Computed values

rhombohedral Ge3As2Te6 (space group R-3m); rev-vdW-DF2; mass per unit volume 6.25 g cm⁻³; decomposition energy (negative if stable) 9 meV per atom [experiment: density 6.29 g/cm³ (trigonal, X-ray density)]
trigonal HfZr2N3 (space group P-3m1); DFT-r2SCAN; mass per unit volume 9.36 g cm⁻³; decomposition energy (negative if stable) 40 meV per atom; crystal binding energy relative to isolated atoms 7.28 eV/atom; density of states at the Fermi level 0.32 per eV per atom
Fe3Co4Ge2 (space group P-3m1), (10-10) surface; DFT-r2SCAN; surface energy σ 2.32 J m-2
monoclinic K3DyAs2S8 (space group C2/c); DFT-HSE06 (remark: 4f levels left out); calculated VBM–CBM gap 2.77 eV
orthorhombic Cu3InO6 (space group Cmmm); r2SCAN+rVV10; volume 10.3 Å3/atom
tetragonal TiSnO4 (space group P-421m); G0W0 with the Bethe-Salpeter equation (from r2SCAN); calculated E_g^opt (G0W0+BSE) 3.30 eV; lowest G₀W₀-BSE excitation energy at Q = 0 3.30 eV; calculated exciton binding energy included in the optical gap 0.43 eV
monoclinic CaCoO3 (space group C2/m); DFT-r2SCAN; volume 10.7 Å3/atom
M-type yttrium tantalate; r2SCAN (on a learned potential's structures, which DFT didn't relax again where its forces were small, with any size correction from that potential's own relaxations) (remark: here with no correction for the supercell's size); E_m (O vacancy, 3D) 0.86 eV
rhombohedral CaLa2HfO6 (space group R-3); r2SCAN+U ΔSCF, scaled to measurement; estimated lowest 4f→5d absorption energy of Ce³⁺ 3.79 eV
Cu11Sb3 (space group Amm2), (001) surface; DFT-r2SCAN; surface energy σ 0.76 J m-2
tetragonal ordered Mg0.75Cd0.25Te(001) surface (space group P-4m2); r2SCAN+rVV10 (remark: may be polar); surface energy σ 1.36 J m-2
cubic MoSCl (space group F-43m); r2SCAN+rVV10; mass per unit volume 4.76 g cm⁻³; decomposition energy (negative if stable) -40 meV per atom; crystal binding energy relative to isolated atoms 4.60 eV/atom